Computed values

Calculations on an O atom (bonded to 4 Zn at 1.93 to 2.11 Å) in amorphous oxide of In and Zn in the atomic ratio 1:1 (pristine structure from quench run 5) with LAK on r2SCAN geometries (remark: such values missed their lab check; a learned potential made the glass) yield an electric quadrupole coupling constant C_Q of the O-17 nucleus of -3.61 MHz.
Calculations on an O atom (bonded to 2 In, 1 Ga and 1 Zn; 3.15 Å from the defect) at an O vacancy holding one H (charge -1; as H on metal; the missing O was bonded to 1 In, 2 Ga and 1 Zn; nearest metals Ga at 1.8 Å, In at 1.9 Å, Ga at 2.3 Å, Zn at 2.3 Å and Ga at 3.5 Å) in a-InGaZnO (In:Ga:Zn = 3:2:1) with HSE06 on r2SCAN geometries (remark: such values missed their lab check; a learned potential made the glass; metals trap two of the electrons, and in HSE06 such forms are almost never as stable as charge +1) yield an electric quadrupole coupling constant C_Q of the O-17 nucleus of 2.63 MHz.
With r2SCAN with semicore states, we obtain for an O atom (bonded to 2 In and 1 Zn at 1.93 to 2.19 Å) in a-InGaZnO (In:Ga:Zn = 2:1:2) (pristine structure from quench run 5) (remark: such values missed their lab check; a learned potential made the glass) an electric quadrupole coupling constant C_Q of the O-17 nucleus of 5.43 MHz.
Calculations on an O atom (bonded to 4 In at 2.13 to 2.30 Å) in amorphous In-Ga-Zn oxide (In:Ga:Zn = 10:1:1) (defect-free, quenched sample 6) with LAK on r2SCAN geometries (remark: such values missed their lab check; a learned potential made the glass) yield an electric quadrupole coupling constant C_Q of the O-17 nucleus of -1.27 MHz.
Calculations on an O atom (bonded to 3 Ga; 2.11 Å from the defect) at an O vacancy holding one H (charge +1; as H on metal; the missing O was bonded to 1 In and 2 Ga; nearest metals Ga at 1.8 Å, Ga at 1.9 Å, In at 2.1 Å, Ga at 3.0 Å and Ga at 3.3 Å) in amorphous oxide of In and Ga in the atomic ratio 1:2 with DFT-r2SCAN (remark: such values missed their lab check; a learned potential made the glass) yield an electric quadrupole coupling constant C_Q of the O-17 nucleus of 4.76 MHz and an EFG asymmetry parameter η of 0.44.
With r2SCAN with semicore states, we obtain for an O atom (bonded to 3 Ga at 1.84 to 1.88 Å) in amorphous In-Ga oxide (In:Ga = 1:5) (defect-free, quenched sample 5) (remark: such values missed their lab check; a learned potential made the glass) an electric quadrupole coupling constant C_Q of the O-17 nucleus of 4.73 MHz.
Calculations on an O atom (bonded to 3 In; 3.11 Å from the defect) at an O vacancy holding one H (charge +1; as H on metal; the missing O was bonded to 3 In and 1 Zn; nearest metals In at 2.1 Å, In at 2.2 Å, In at 2.5 Å, Zn at 2.7 Å and In at 3.6 Å) in amorphous oxide of In and Zn in the atomic ratio 2:1 with LAK on r2SCAN geometries (remark: such values missed their lab check; a learned potential made the glass; includes a lasting rearrangement of the glass) yield an electric quadrupole coupling constant C_Q of the O-17 nucleus of 3.72 MHz.
Calculations on an O atom (bonded to 2 Ga and 2 Zn at 1.84 to 2.47 Å) in amorphous oxide of Ga and Zn in the atomic ratio 2:1 (pristine structure from quench run 5) with LAK on r2SCAN geometries (remark: such values missed their lab check; a learned potential made the glass) yield an electric quadrupole coupling constant C_Q of the O-17 nucleus of 2.97 MHz.
Calculations on an O atom (bonded to 2 In and 1 Ga; 2.89 Å from the defect) at an O vacancy holding two H (charge 0; as two H on metals; the missing O was bonded to 4 In; nearest metals In at 2.2 Å, In at 2.2 Å, In at 2.3 Å, In at 2.4 Å and Ga at 3.7 Å) in amorphous oxide of In and Ga in the atomic ratio 2:1 with HSE06 on r2SCAN geometries (remark: such values missed their lab check; a learned potential made the glass) yield an electric quadrupole coupling constant C_Q of the O-17 nucleus of 5.39 MHz.
With r2SCAN with semicore states, we obtain for an O atom (bonded to 4 In at 2.15 to 2.29 Å) in amorphous oxide of In and Zn in the atomic ratio 5:1 (pristine structure from quench run 4) (remark: such values missed their lab check; a learned potential made the glass) an electric quadrupole coupling constant C_Q of the O-17 nucleus of 0.93 MHz.
Calculations on an O atom (bonded to 4 In; 3.96 Å from the defect) at an O vacancy (charge 0; the missing O was bonded to 4 In; nearest metals In at 1.7 Å, In at 2.0 Å, In at 2.3 Å, In at 2.7 Å and In at 3.4 Å) in In$_2$O$_3$ in the amorphous phase with HSE06 on r2SCAN geometries (remark: such values missed their lab check; a learned potential made the glass) yield an electric quadrupole coupling constant C_Q of the O-17 nucleus of -2.74 MHz.
Calculations on an O atom (bonded to 1 In, 1 Ga and 1 Zn; to 1 In, 1 Ga and 2 Zn without the defect; 3.19 Å from the defect) at an O vacancy (charge +2; the missing O was bonded to 2 In and 1 Ga; nearest metals Ga at 2.2 Å, In at 2.3 Å, In at 2.4 Å, Zn at 3.0 Å and In at 3.0 Å) in a-InGaZnO (In:Ga:Zn = 4:1:1) with HSE06 on r2SCAN geometries (remark: such values missed their lab check; a learned potential made the glass; includes a lasting rearrangement of the glass) yield an electric quadrupole coupling constant C_Q of the O-17 nucleus of 4.80 MHz.